DFT results

rock salt titanium nitride, migration of the Zr_Ti–V_Ti pair, path: the lowest for long-range travel / PBEsol (remark: not checked against measurements) / lowest eigenvalue of the saddle-point elastic dipole tensor relative to the orientation-averaged ground state (positive for lattice expansion): -7.4 eV / intermediate principal component of the activation elastic dipole, saddle point minus orientation-averaged ground state (positive if it expands the crystal): -1.9 eV / largest principal value of the saddle-point elastic dipole tensor relative to the orientationally averaged ground-state dipole tensor (positive for lattice expansion): 30.7 eV
4H-silicon carbide, migration of the Ga_Si–V_Si pair, path: the lowest for long-range travel within one plane, charge -1 / r2SCAN (remark: a rival form or path lies close; the pair may not be bound; the supercell may bias an open shell's anisotropy; not checked against measurements) / lowest eigenvalue of the saddle-point elastic dipole tensor relative to the orientation-averaged ground state (positive for lattice expansion): 5.4 eV / intermediate principal component of the activation elastic dipole, saddle point minus orientation-averaged ground state (positive if it expands the crystal): 8.6 eV / largest principal value of the saddle-point elastic dipole tensor relative to the orientationally averaged ground-state dipole tensor (positive for lattice expansion): 32.0 eV
m-hafnium oxide, Mn hopping between interstitial positions, path: the lowest for long-range travel along one line, charge +2 / r2SCAN (remark: a change of spin could lower the barrier; the supercell may bias an open shell's anisotropy; not checked against measurements) / lowest eigenvalue of the saddle-point elastic dipole tensor relative to the orientation-averaged ground state (positive for lattice expansion): 0.9 eV / intermediate principal component of the activation elastic dipole, saddle point minus orientation-averaged ground state (positive if it expands the crystal): 8.4 eV / largest principal value of the saddle-point elastic dipole tensor relative to the orientationally averaged ground-state dipole tensor (positive for lattice expansion): 20.2 eV
CuAu-I ordered In₀.₅Ga₀.₅As in P4̄m2, no. 115, Ge hopping between interstitial positions, an ordered alloy, path: the lowest for long-range travel within one plane, charge +2 / r2SCAN (remark: a rival form or path lies close; not checked against measurements) / lowest eigenvalue of the saddle-point elastic dipole tensor relative to the orientation-averaged ground state (positive for lattice expansion): -4.3 eV / intermediate principal component of the activation elastic dipole, saddle point minus orientation-averaged ground state (positive if it expands the crystal): -1.3 eV / largest principal value of the saddle-point elastic dipole tensor relative to the orientationally averaged ground-state dipole tensor (positive for lattice expansion): 9.2 eV